{"formula": "RaInO6I", "sg": "P312", "xc": "r2SCAN+D3(BJ)-ATM", "lowest zone-center optical phonon frequency (negative if imaginary) [cm^-1]": 79.84, "one-third of the trace of the high-frequency dielectric tensor": 3.200, "directionally averaged long-wavelength refractive index": 1.789}
{"formula": "Lu4Si3GeO14", "sg": "Pm", "xc": "hybrid DFT (HSE06)", "calculated minimum direct band gap [eV]": 6.358}
{"formula": "NbRhSn half-Heusler", "xc": "B1WC", "calculated E_gap [eV]": 1.5}
{"formula": "LaAlTa2O8", "sg": "Imm2", "xc": "r2SCAN+D3(BJ)", "m_h* (harmonic average over directions) [m_e]": 1.276}
{"formula": "Zn8Te7S", "sg": "P3m1", "xc": "GW (G0W0@PBE)", "calculated E_gap [eV]": 1.9}
{"formula": "GdIr2Ga2", "sg": "I4/mmm", "case": "uniaxial [001] strain of +2%", "xc": "DFT (r2SCAN)", "lowest zone-center optical phonon frequency (negative if imaginary) [cm^-1]": 72.62}
{"formula": "L21 MgNi2Sb", "xc": "SevenNet-0 (machine-learned potential)", "heat of formation [eV/atom]": -0.2}
{"formula": "Zn2SnSiP4", "sg": "I-4", "xc": "DFT-PBEsol", "remark": "without LO-TO splitting", "top zone-centre optical mode [cm^-1]": 456}
{"formula": "ScInAl2O6", "sg": "P-3m1", "case": "P = 12 GPa", "xc": "DD-RSH-CAM", "calculated minimum direct band gap [eV]": 6.747}
{"formula": "RbInO2", "sg": "R-3m", "case": "on the lattice of KInO2", "xc": "DFT (r2SCAN)", "lowest zone-center optical phonon frequency (negative if imaginary) [cm^-1]": 99.14, "one-third of the trace of the high-frequency dielectric tensor": 3.758, "directionally averaged long-wavelength refractive index": 1.939, "birefringence n_∥ − n_⊥ relative to the optic axis": -0.129}
{"formula": "ScInAlN3", "sg": "P3m1", "xc": "DFT-PBEsol", "m_e* [m_e]": 0.52}
{"formula": "InSnAs", "sg": "F-43m", "xc": "PET-OMat-S (machine-learned potential)", "mean atomic volume [Å^3/atom]": 30}
{"formula": "WGeSi", "sg": "P4/mmm", "xc": "vdW-DF2", "incompressibility [GPa]": 144}
{"formula": "W5Cu", "sg": "P4/mmm", "xc": "hybrid DFT (HSE06)", "calculated E_gap [eV]": 0.0}
{"formula": "iron diboride", "sg": "Pnma", "case": "P = 10 GPa", "xc": "DFT (r2SCAN)", "remark": "without LO-TO splitting", "top zone-centre optical mode [cm^-1]": 977}
{"formula": "AgCu2AsTe4", "sg": "I-42m", "xc": "DFT (r2SCAN)", "remark": "without LO-TO splitting", "top zone-centre optical mode [cm^-1]": 195}
{"formula": "Ag6Au2Te3Se", "sg": "R3", "xc": "DFT (r2SCAN)", "heat of formation [eV/atom]": -0.1}
{"formula": "Bi4SSeTe4", "sg": "Pm", "xc": "HSE06+D3(BJ)", "calculated E_gap [eV]": 1.1}
{"formula": "LuFClI", "sg": "R3m", "xc": "r2SCAN+D3(BJ)", "incompressibility [GPa]": 32}
{"formula": "caesium lead bromide", "sg": "Cmcm", "case": "(010) in-plane biaxial strain of +2.4%", "xc": "DFT (r2SCAN)", "remark": "without LO-TO splitting", "top zone-centre optical mode [cm^-1]": 136}
{"formula": "gallium orthovanadate", "sg": "I-4", "case": "P = 4 GPa", "xc": "DFT-PBEsol", "remark": "doubtful: it relaxed to a cell whose proportions differ from the given one's by over 8%", "lowest zone-center optical phonon frequency (negative if imaginary) [cm^-1]": 139.3}
{"formula": "ZrNb3C4", "sg": "Cmmm", "xc": "DFT-PBEsol", "D(E) averaged from about 0.2 eV below to about 0.2 eV above E_F [states/eV per atom]": 0.351}
{"formula": "YCa2SbO6", "sg": "R3", "xc": "SG4", "m_h* (harmonic average over directions) [m_e]": 3.040}
{"formula": "Li2Zn2AsP", "sg": "Cm", "xc": "DFT (r2SCAN)", "static dielectric constant ε_0": 20}
{"formula": "PbMgBiH", "sg": "P4/nmm", "xc": "rSCAN", "D(E) averaged from about 0.2 eV below to about 0.2 eV above E_F [states/eV per atom]": 0.067}
{"formula": "Sc3Ag2Zn3", "sg": "P-62m", "xc": "DFT-PBEsol", "mean atomic volume [Å^3/atom]": 18}
{"formula": "rock-salt caesium bromide", "xc": "DFT (LDA)", "transverse elastic wave velocity in the polycrystal [km/s]": 1.259, "θ_D from elastic constants [K]": 119.8, "expt.": "CsBr (CsCl type, Pm-3m): transverse speed of sound 1.408 km/s (single crystal, 298 K, Hill average of single-crystal constants, ultrasonic pulse), Debye temperature 130 K (calorimetric)"}
{"formula": "MgCd2S3", "sg": "P3m1", "xc": "hybrid DFT (HSE06)", "calculated E_gap [eV]": 2.5}
{"formula": "CaMg5As4", "sg": "P-3m1", "xc": "mBEEF", "mean atomic volume [Å^3/atom]": 22}
{"formula": "K2InTlI6", "sg": "R3", "xc": "DFT-PBEsol", "mean atomic volume [Å^3/atom]": 44}
{"formula": "GaAl2N3", "sg": "Immm", "case": "uniaxial [010] strain of -2.4%", "xc": "DFT (r2SCAN)", "total energy per atom referenced to zero strain [meV atom⁻¹]": 5.544, "uniaxial normal stress (compression negative) [GPa]": -8.726}
{"formula": "Cu2HgSnSe2Te2", "sg": "Fmm2", "xc": "DFT-PBEsol", "mean atomic volume [Å^3/atom]": 27}